Simulation summary

Compound; System; Theory; Remark; Result
HCl adsorbed on Mo(110) precovered with 8.0 Cl per nm²; 1.12 nm² cell; rev-vdW-DF2; -; "net Bader charge on the adsorbate -0.01 e; work function change on adsorption 0.26 eV; highest harmonic wavenumber of the adsorbate 2740 cm-1"
Sc(CH3CH(CH2)CH3)Cl2 adsorbed on Al/Sc-terminated Al3Sc(111); -; rev-vdW-DF2; -; "net Bader charge on the adsorbate -0.53 e; work function change on adsorption (one adsorbate per 1.16 nm²) -0.21 eV; highest harmonic wavenumber of the adsorbate 3014 cm-1"
SiI2CH2CHCH2 on Si-terminated NiSi2(111); -; rev-vdW-DF2; -; "net Bader charge on the adsorbate -1.23 e; work function change on adsorption (one adsorbate per 1.15 nm²) -0.08 eV; highest harmonic wavenumber of the adsorbate 2964 cm-1"
OH adsorbed on TiN(111), with a full layer of O in the places of the next N, and H on one O in three; coverage 1.08 per nm², intact; r²SCAN+rVV10; "an idealized termination; at best metastable, as a reacted form is lower in r2SCAN+rVV10; a bond of the surface opens"; "net Bader charge on the adsorbate -0.56 e; work function change on adsorption -0.32 eV; magnitude of the adsorbate's Hirshfeld spin moment 0.00 μB"
Si2Cl6 on AlN(0001), top Al atoms three-quarters NH2-terminated and one-quarter NH3-terminated; coverage 1.00 per nm², intact; r²SCAN+rVV10; "the slab has an unscreened polarization field; at best metastable, as a reacted form is lower in r2SCAN+rVV10"; "net Bader charge on the adsorbate -0.01 e; vacuum level shift on adsorption -0.03 eV"
CoCl adsorbed on CoSi2(110) exposing both Co and Si atoms; -; rev-vdW-DF2; -; "net Bader charge on the adsorbate -0.59 e; work function change on adsorption (one adsorbate per 1.21 nm²) 0.05 eV; highest harmonic wavenumber of the adsorbate 245 cm-1"
H adatom on Rh(111) precovered with 5.1 H atoms per nm²; 1.57 nm² cell; rev-vdW-DF2; -; "net Bader charge on the adsorbate -0.16 e; work function change on adsorption 0.00 eV; highest harmonic wavenumber of the adsorbate 1105 cm-1"
Ru(OH) adsorbed on Ru(0001); -; rev-vdW-DF2; -; "net Bader charge on the adsorbate -0.07 e; work function change on adsorption (one adsorbate per 1.02 nm²) -0.06 eV; highest harmonic wavenumber of the adsorbate 3646 cm-1"
RuCp2 adsorbed on bare rutile TiO2(110); coverage 0.87 per nm², intact; r²SCAN+rVV10; -; "net Bader charge on the adsorbate 0.08 e; vacuum level shift on adsorption -0.63 eV"
NH2 adsorbed on Si-terminated PtSi(011) (axes b < a < c); -; rev-vdW-DF2; -; "net Bader charge on the adsorbate -0.71 e; work function change on adsorption (one adsorbate per 1.58 nm²) -0.29 eV; highest harmonic wavenumber of the adsorbate 3554 cm-1"
SiH2N(C(CH3)(NCH3))(CH3) adsorbed on Si-terminated MnP-type RhSi(011) (axes b < a < c); -; rev-vdW-DF2; -; "net Bader charge on the adsorbate 0.10 e; work function change on adsorption (one adsorbate per 1.58 nm²) -1.27 eV; highest harmonic wavenumber of the adsorbate 3082 cm-1"
CCHCH2CCCH2CH2CO/Ir(211); -; rev-vdW-DF2; -; "net Bader charge on the adsorbate -0.85 e; work function change on adsorption (one adsorbate per 1.09 nm²) -1.07 eV; highest harmonic wavenumber of the adsorbate 3027 cm-1"